We ran HSE06 hybrid DFT on CaNiGa2 [Cmcm] (on the lattice of CaZnGa2) and found that its density of states within about 0.2 eV of the Fermi energy is 0.381 states/eV per atom. We ran HSE12s on Sn3S2Se4 [P-3m1, #164] (ε_biax = +4.5% in the (0001) plane, all other strains zero) and found that its calculated band gap Eg is 1.51 eV. We ran DFT (PBEsol) on tellurium disulfide (TeS2) [P4_12_12, #92] and found that its cell volume per atom is 25.1 A^3/atom. We ran rev-vdW-DF2 on TiSi [P4/mmm] (remark: doubtful: it includes the strain energy of another functional's geometry) and found that its enthalpy of formation is 0.03 eV per atom. In the lab, TiSi (Pnma) shows a formation enthalpy of -39.2 kcal/mol (298 K). When In2CdF4 [I4/mmm] is calculated with DFT-LDA, the enthalpy of formation is -2.05 eV per atom. We ran PET-MAD-S 1.6 (machine-learned potential) on L12 Pt3In [Pm-3m, #221] (remark: without LO-TO splitting) and found that its highest Γ-point phonon frequency is 178 cm-1. When Sc2S2Se [R-3m, #166] is calculated with DFT-LDA, the frequency of the lowest Γ-point optical mode (negative values denote imaginary frequencies) is 88.03 cm-1. When InGaSTe [P3m1, #156] is calculated with AFQMC, the cohesive energy Ec is 3.179 eV per atom. We ran r2SCAN meta-GGA on BaAg2P4 [Fddd] (remark: without LO-TO splitting) and found that its highest Γ-point phonon frequency is 447 cm-1. When HfScTa4 [F-43m, #216] is calculated with HSE06 hybrid DFT, the enthalpy of formation is 0.22 eV per atom. When YSeI [Pmmn, #59] is calculated with HSE06+D3, the calculated band gap Eg is 3.18 eV. We ran r²SCAN+D3(BJ) on Y2H2Se3S [Pm] and found that its electron band mass is 1.16 m₀.